According to r2SCAN meta-GGA, Mo2N6TaW3 in No. 8 has a length of lattice vector a of 12.53 Å, a lattice parameter b of 2.874 Å and a lattice constant c of 7.578 Å.